Computed values

crystal; symmetry; case; method; a-axis length [Å]; cell length c [Å]; density [g/cm3]; mean nearest-neighbor separation [Å]; smallest first-neighbour distance of aluminum [Å]; first-shell Al bond distance (max.) [Å]
Al2AsSb; R3m; +1% uniaxial strain along [11-20]; PBE; 4.231; 20.73; 3.859; 2.542; 2.489; 2.690